formula & symmetry & method & result & observed \\
\hline
Cs$_3$EuF$_6$ & R-3m, no. 166 & r²SCAN shifted to the HSE06 gap & n$_∞$ 1.40; high-frequency dielectric constant ε$_∞$ 1.95; real part of the complex refractive index at 589 nm 1.40; birefringence in the long-wavelength limit 0.004; birefringence Δn at 589 nm 0.004; Abbe value 110 & - \\
Ca6Sn2O & Fm-3m & r²SCAN shifted to the HSE06 gap & n$_∞$ 3.87; high-frequency dielectric constant ε$_∞$ 15.0; real part of the complex refractive index at 589 nm 3.44; threshold energy for direct absorption of 1 per micrometer 0.79 eV; calculated absorption onset relative to the band gap 0.14 eV; threshold energy for direct absorption of 10 per micrometer 1.13 eV & - \\
RbPbAs & P6$_3$mc, no. 186 & r²SCAN+rVV10 shifted to the HSE06 gap & n$_∞$ 3.27; high-frequency dielectric constant ε$_∞$ 10.7; real part of the complex refractive index at 589 nm 3.79; birefringence in the long-wavelength limit 0.466; birefringence Δn at 589 nm 1.191; threshold energy for direct absorption of 1 per micrometer 0.86 eV & - \\
LiLaTe2 & Pmmn & r²SCAN+rVV10 shifted to the HSE06 gap & n$_∞$ 2.77; high-frequency dielectric constant ε$_∞$ 7.67; real part of the complex refractive index at 589 nm 3.06; birefringence in the long-wavelength limit 0.205; birefringence Δn at 589 nm 0.146; threshold energy for direct absorption of 1 per micrometer 1.54 eV & - \\
LiTlSrBr4 & P21/m & r²SCAN+rVV10 shifted to the HSE06 gap & n$_∞$ 1.90; high-frequency dielectric constant ε$_∞$ 3.62; real part of the complex refractive index at 589 nm 1.95; birefringence in the long-wavelength limit 0.064; birefringence Δn at 589 nm 0.069; Abbe value 26 & - \\
C$_{20}$H$_{18}$O & P-1, no. 2 & r²SCAN+rVV10 shifted to the HSE06 gap & n$_∞$ 1.83; high-frequency dielectric constant ε$_∞$ 3.35; real part of the complex refractive index at 589 nm 1.89; birefringence in the long-wavelength limit 0.256; birefringence Δn at 589 nm 0.304; Abbe value 18 & - \\
K$_3$Bi$_2$CrSe$_6$ & C2/m, no. 12 & r²SCAN+rVV10 shifted to the HSE06 gap & n$_∞$ 2.84; high-frequency dielectric constant ε$_∞$ 8.06; real part of the complex refractive index at 589 nm 3.23; birefringence in the long-wavelength limit 0.374; birefringence Δn at 589 nm 0.563; threshold energy for direct absorption of 1 per micrometer 1.98 eV & - \\
TiMoF$_6$ & C2/m, no. 12 & r²SCAN+U shifted to the HSE06 gap & n$_∞$ 1.51; high-frequency dielectric constant ε$_∞$ 2.29; real part of the complex refractive index at 589 nm 1.53; birefringence in the long-wavelength limit 0.017; birefringence Δn at 589 nm 0.020; Abbe value 39 & - \\
K$_{10}$Be$_4$O$_9$ & P-1, no. 2 & r²SCAN shifted to the HSE06 gap & n$_∞$ 1.63; high-frequency dielectric constant ε$_∞$ 2.65; real part of the complex refractive index at 589 nm 1.65; birefringence in the long-wavelength limit 0.014; birefringence Δn at 589 nm 0.015; Abbe value 39 & - \\
C21H15F2NO & P21 & r²SCAN+rVV10 shifted to the HSE06 gap & n$_∞$ 1.83; high-frequency dielectric constant ε$_∞$ 3.36; real part of the complex refractive index at 589 nm 1.90; birefringence in the long-wavelength limit 0.290; birefringence Δn at 589 nm 0.353; Abbe value 15 & - \\
gamma′-GaSe & - & r²SCAN+rVV10 shifted to the HSE06 gap & n$_∞$ 2.67; high-frequency dielectric constant ε$_∞$ 7.15; real part of the complex refractive index at 589 nm 2.89; birefringence in the long-wavelength limit 0.025; birefringence Δn at 589 nm 0.037; threshold energy for direct absorption of 1 per micrometer 1.94 eV & GaSe (phase not stated): refractive index = 2.94 (at 589 nm), electronic permittivity = 6.55, size of the birefringence = 0.376 (at 10600 nm) \\
C$_{10}$H$_{22}$Cl$_6$Ga$_2$Se$_2$ & P-1, no. 2 & r²SCAN+rVV10 shifted to the HSE06 gap & n$_∞$ 1.73; high-frequency dielectric constant ε$_∞$ 2.98; real part of the complex refractive index at 589 nm 1.75; birefringence in the long-wavelength limit 0.075; birefringence Δn at 589 nm 0.081; Abbe value 39 & - \\
Bi$_2$Te$_2$S & P2$_1$/m, no. 11 & r²SCAN shifted to the HSE06 gap+SOC & n$_∞$ 5.63; high-frequency dielectric constant ε$_∞$ 31.7; real part of the complex refractive index at 589 nm 3.89; birefringence in the long-wavelength limit 2.425; birefringence Δn at 589 nm 1.769; threshold energy for direct absorption of 1 per micrometer 0.54 eV & - \\
LiAlVF$_6$ & P-31c, no. 163 & r²SCAN+U shifted to the HSE06 gap & n$_∞$ 1.45; high-frequency dielectric constant ε$_∞$ 2.09; real part of the complex refractive index at 589 nm 1.45; birefringence in the long-wavelength limit 0.018; birefringence Δn at 589 nm 0.018; Abbe value 98 & - \\
PdSiTe3 & C2/m & r²SCAN+rVV10 shifted to the HSE06 gap & n$_∞$ 3.37; high-frequency dielectric constant ε$_∞$ 11.4; real part of the complex refractive index at 589 nm 4.75; birefringence in the long-wavelength limit 0.633; birefringence Δn at 589 nm 2.316; threshold energy for direct absorption of 1 per micrometer 1.49 eV & - \\
CdGa2Po4 & I-4 & r²SCAN+rVV10 shifted to the HSE06 gap & n$_∞$ 3.46; high-frequency dielectric constant ε$_∞$ 11.9; real part of the complex refractive index at 589 nm 4.41; birefringence in the long-wavelength limit 0.048; birefringence Δn at 589 nm 0.036; threshold energy for direct absorption of 1 per micrometer 0.81 eV & - \\